First-principles data

crystal & experiment & theory & theoretical energy gap [eV] \\
\hline
B-type Y₂O₃ & Y2O3 (Ia-3): band gap 5.5 eV & HSE06 & 5.61 \\